Calculated properties

the gas-phase dissociative ionization e⁻ + Hdmap → CH2NMe2⁺ + CH3CHOH + 2 e⁻ (parent molecule: 1-dimethylamino-2-propanol) was studied in PBE0-D3(BJ)//ωB97X-D3(BJ), where its 0 K thermochemical threshold energy equals 8.80 eV. Within CCSD(T)//ωB97X-D3(BJ), the gas-phase dissociative electron attachment e⁻ + BH(OEt) → BH + OEt⁻ (remark: not checked against measurements) is found to have a 0 K thermochemical threshold energy of 3.34 eV. Within r2SCAN-D4//ωB97X-D3(BJ), the gas-phase dissociative ionization e⁻ + SnMe3(SiMe3) → SnMe2(SiMe3) + CH3⁺ + 2 e⁻ (remark: not checked against measurements) is found to have a 0 K thermochemical threshold energy of 12.74 eV. the production of SiCl3⁻ plus BCl2 by dissociative attachment of a free electron to vapor-phase B(SiCl3)Cl2 was studied in ωB97M-V//ωB97X-D3(BJ) (remark: not checked against measurements), where its 0 K thermochemical threshold energy equals 0.80 eV. the gas-phase dissociative electron attachment e⁻ + AgCp → Ag⁻ + Cp was studied in ωB97M-V//ωB97X-D3(BJ) (remark: not checked against measurements), where its 0 K thermochemical threshold energy equals 0.48 eV. the gas-phase dissociative electron attachment e⁻ + InMe2(dmp) → InMe(dmp)⁻ + CH3 (dmp: 3-dimethylaminopropyl) was studied in PBE0-D3(BJ)//ωB97X-D3(BJ) (remark: not checked against measurements), where its 0 K thermochemical threshold energy equals 1.92 eV. the process ZrCl2(NH2)2(g) + e⁻ → ZrCl(NH2)2(g) + Cl⁺(g) + 2e⁻ was studied in PBE0-D3(BJ)//ωB97X-D3(BJ) (remark: not checked against measurements), where its 0 K thermochemical threshold energy equals 18.01 eV. Within B2GP-PLYP-D3(BJ)//ωB97X-D3(BJ), the gas-phase dissociative ionization e⁻ + Ta(NtBu)F2 → Ta(NtBu)F⁺ + F + 2 e⁻ (remark: not checked against measurements) is found to have a 0 K thermochemical threshold energy of 13.58 eV. the process NbH3(g) + e⁻ → NbH2(g) + H⁺(g) + 2e⁻ was studied in r2SCAN-D4//ωB97X-D3(BJ) (remark: not checked against measurements; a structure keeps a stray imaginary mode), where its 0 K thermochemical threshold energy equals 16.28 eV. Within r2SCAN-D4//ωB97X-D3(BJ), the process ZrCl4(C2H4)(g) + e⁻ → ZrCl3(C2H4)(g) + Cl⁺(g) + 2e⁻ (remark: not checked against measurements) is found to have a 0 K thermochemical threshold energy of 16.93 eV. the gas-phase dissociative electron attachment e⁻ + BH2(NHtBu) → BH2 + NHtBu⁻ was studied in PBE0-D3(BJ)//ωB97X-D3(BJ) (remark: not checked against measurements), where its 0 K thermochemical threshold energy equals 5.12 eV. the gas-phase dissociative ionization e⁻ + Mo(NtBu)Br2 → Mo(NtBu)Br + Br⁺ + 2 e⁻ was studied in r2SCAN-D4//ωB97X-D3(BJ) (remark: not checked against measurements), where its 0 K thermochemical threshold energy equals 15.51 eV.